Computed values

MnBrF (space group P21/m) by HSE06 → calculated minimum direct band gap 4.66 eV
cubic La3ScO6 (space group Ia-3, cubic) by HSE06 → calculated minimum direct band gap 4.17 eV
Zr3Ni4Si4 (space group Immm) by r2SCAN, Reuss's bound at 300 K → r2SCAN Reuss-averaged bulk modulus at 300 K 173.2 GPa
rhombohedral Zr2Ir3In2 (space group R-3m, rhombohedral) by r²SCAN → cell volume per atom 19.1 Å3/atom
half-Heusler VCoSb by r²SCAN → ρ 7.84 g/cc, ΔE vs. competing phases 53 meV/atom, cohesive energy per atom 4.16 eV/atom, D(E_F) 0.96 per eV per atom
tetragonal Mg2ZrIn4 (space group I4/mmm, tetragonal) by r²SCAN → spectral bandwidth of optical hyperbolicity 0.00 eV, CIE 1976 a,b chroma 1, CIELAB lightness 88, redness (a*) 0.00, b* (yellowness/blueness) -1, minimum principal-axis plasma energy ħω_p,min 4.08 eV
hexagonal Re2C (space group P63/mmc, hexagonal) by Ziman's formula (on r2SCAN's electron-phonon coupling, with PBEsol's spin-orbit correction) → r2SCAN phonon-limited temperature coefficient of resistivity α at 300 K with any correction for spin-orbit coupling 0.436 % per K
B20 RuGe by r2SCAN+rVV10 → magnetization M 0.00 μ_B/atom